HSE06 on r²SCAN geometries gives a Ga atom (bonded to 4 O; 3.47 Å from the defect) at interstitial H (charge -1; as a hydroxyl; nearest metals Zn at 2.4 Å, Zn at 2.5 Å, Zn at 2.8 Å, In at 2.9 Å and Ga at 2.9 Å) in amorphous In-Ga-Zn oxide (In:Ga:Zn = 1:3:2) (remark: such values missed their lab check; a learned potential made the glass; metals trap two of the electrons, and in HSE06 such forms are almost never as stable as charge +1) a C_Q(⁷¹Ga) of -20.9 MHz. HSE06 on r²SCAN geometries gives a Zn atom (bonded to 4 O; 3.37 Å from the defect) at interstitial H (charge +1; as a hydroxyl; nearest metals Zn at 2.5 Å, Zn at 2.5 Å, In at 2.8 Å, Zn at 3.4 Å and In at 3.5 Å) in amorphous InGaZnO4 of low density (5.53 g/cm³) (remark: such values missed their lab check; a learned potential made the glass) a C_Q(⁶⁷Zn) of 45.7 MHz. PBEsol ΔSCF on r²SCAN+rVV10 geometries gives a C atom (bonded to 3 H and N; C-N 1.47 Å; one of 6 alike) of intact adsorbed Ti(NMe2)4 on clean NiAl(110) (coverage 1.08 per nm²) (remark: its lab check passed, but had no case like this) a C 1s binding energy (referenced to the Fermi level, calibrated to one measured line) of 285.36 eV. HSE06 predicts that an O vacancy holding one H (charge 0; as H on metal; the missing O was bonded to 2 In and 1 Ga; nearest metals Ga at 1.6 Å, In at 2.2 Å, In at 2.7 Å, Ga at 3.1 Å and Ga at 3.4 Å) in a-In-Ga-O (cation ratio In:Ga = 1:2) (remark: not checked against measurements; a learned potential made the glass) has an E(q) − [E(q+1) + E(q−1)]/2 (positive means charge state q is never stable) of 0.71 eV. HISS predicts that V_O near the a-HfO2/a-In2O3 interface (1.3 Å into the amorphous In2O3 from interface 1) (remark: one site in one model; shallow levels aren't counted; a nearby site is lower; a lower state of another sort isn't counted; a lower structure may be missing) has a q for E_VBM ≤ EF ≤ E_CBM in a-In2O3 of 2 e. CCSD(T)//ωB97X-D3(BJ) predicts that the gas-phase dissociative electron attachment e⁻ + CFClBr2 → CClBr2 + F⁻ (remark: not checked against measurements) has a thermochemical threshold at 0 K of 1.09 eV. r²SCAN+rVV10 gives the etch step *HfCl2 + *O + HF(g) + HF(g) → *HfCl2-F + *O-H + HF(g) (HF splitting its H-F bond over HfCl2 and O, with a second HF as the proton's relay) on chlorinated monoclinic HfO2(-111), with 2.3 terminal Cl and 6.9 bridging Cl per nm² (at a site where one Hf atom starts bonded to O at 1.98, O at 2.03, O at 2.06, O at 2.17, O at 2.31, Cl at 2.42, Cl at 2.73 Å, 1.31 nm² cell) (remark: includes the strain of a crowded layer) a Bader atomic charge of the reacting hafnium atom in the transition-state structure of 2.66 e and a Bader atomic charge of the reacting oxygen atom in the transition-state structure of -1.36 e. LAK predicts that Os2LuSi2 (I4/mmm) (remark: not checked against measurements) has a SF, summed over both spins of 25.9 Å⁻², a Fermi velocity averaged over the Fermi surface of 5.33 ×10⁵ m/s and a density of states at the Fermi level of 0.534 states/(eV atom). HSE06 gives Cr_Ga in GaN (net spin 2 μB at charge +1 and 3 μB at charge 0) (remark: such values missed their lab check) an emission FWHM at 0 K for hole capture in charge state 0 of 0.49 eV. r²SCAN+rVV10 gives a parallel two-layer stack with SnS2 (AbC) below and PtSe2 (AbC) above (sites lettered from the bottom, anions in capitals, strained to a common lattice) (remark: not checked against measurements) a vertical separation between the closest atomic planes of neighboring layers of 3.031 Å, an electrostatic potential difference (vacuum above minus vacuum below) of -70.4 mV, an interlayer C-mode frequency (rigid-layer approximation) of 17.4 1/cm, an interlayer breathing mode of rigid layers of 26.2 1/cm and a net number of electrons transferred per unit area from the lower layer to the upper layer of 1.16 ×10¹² cm⁻². scalar-relativistic LDA gives the F + Kr system (two neutral atoms in free space) (lowest electronic state found, head-on collision, by centre-of-mass energy) (remark: not checked against measurements) a minimum approach distance at an energy of 1000 eV of 0.4344 Å and a minimum approach distance at an energy of 3000 eV of 0.2836 Å. RPBE on r²SCAN+rVV10 geometries gives one V atom on a perfect GaS monolayer without a substrate (remark: not checked against measurements; a trap on the path costs more to leave; assumes that the spin changes freely) an activation energy for penetration of the sheet from the site where it lands of 1.00 eV.